We ran HSE06 ΔSCF on r²SCAN+rVV10 geometries on an O atom (bonded to H and C; donating an H bond to O) of intact adsorbed acetic acid on dried amorphous SiO2, with strained, exposed Si and 1.4 free OH per nm² (coverage 0.69 per nm²) (remark: its lab check passed, but had no case like this; one small patch, and a learned potential made the glass; the surface is metastable, as it has a lower form; at best metastable, as a reacted form is lower) and found that its binding energy Eb of the oxygen 1s level with respect to the vacuum level of the surface without adsorbates (calibrated to one measured line) is 540.39 eV and its O 1s core-level shift with respect to the substrate line is 2.23 eV.